First-principles data

An O atom (bonded to 1 In and 3 Zn; 2.66 Å from the defect) at an O vacancy with one H 2.6 Å away (charge +1; as H on metal; the missing O was bonded to 1 In and 3 Zn; the metals nearest to the vacant site are Zn at 2.4 Å, Zn at 2.6 Å, Zn at 2.7 Å, In at 2.9 Å and Zn at 3.1 Å) in a-InZnO (In:Zn = 1:5) was studied in HSE06 on r²SCAN geometries (remark: such values missed their lab check; a learned potential made the glass; includes a lasting rearrangement of the glass), where its ¹⁷O quadrupole coupling C_Q (eQV_zz/h) equals 1.79 MHz.

An O atom (bonded to 3 In and 1 Zn; 3.43 Å from the defect) at an O vacancy holding two H (charge 0; as two H on metals; the missing O was bonded to 4 In; nearest metals In at 2.1 Å, In at 2.3 Å, In at 2.4 Å, In at 2.8 Å and Zn at 3.7 Å) in a-InZnO (In:Zn = 2:1) was studied in r2SCAN (remark: not checked against measurements; a learned potential made the glass; with the core hole its sign may differ), where its initial-state oxygen 1s core-electron binding energy minus its mean value in the film without defects equals -0.04 eV and its defect-induced initial-state shift in the O 1s binding energy of the same atom equals -0.04 eV.